TlSn₂Br₅ (I4/mcm); r2SCAN+rVV10; electron mass in the lightest direction 0.31 mₑ; density-of-states mass of the electrons 1.23 mₑ; electrons' distance to the next band at their edge 0.78 eV; electrons' least distance to the next band, among the states near their edge 0.45 eV; distance from the electrons' edge to the other spin's 0.00 eV; hole mass in the lightest direction 1.48 mₑ
Fe2HfGe (Fm-3m); r2SCAN+rVV10; electron mass in the lightest direction 1.76 mₑ; electron mass in the heaviest direction 1.76 mₑ; electrons' distance to the next band at their edge 0.34 eV; electrons' least distance to the next band, among the states near their edge 0.00 eV; distance from the electrons' edge to the other spin's 0.00 eV; hole mass in the lightest direction 0.44 mₑ